Computed values

We ran r2SCAN on Ir on C's site in 4H-SiC [P63mc] (on the 2a site with 4 Si neighbours at a mean 1.89 Å) (remark: this charge state isn't settled) and found that its distance from the Ir atom to its nearest neighbour, Si (charge +1) is 2.18 Å, its displacement of the Ir atom from the lattice site (charge +1) is 0.07 Å, its distance from the Ir atom to its nearest neighbour, Si (charge 0) is 2.21 Å, its displacement of the Ir atom from the lattice site (charge 0) is 0.41 Å, its distance from the Ir atom to its nearest neighbour, Si (charge -1) is 2.21 Å and its displacement of the Ir atom from the lattice site (charge -1) is 0.52 Å.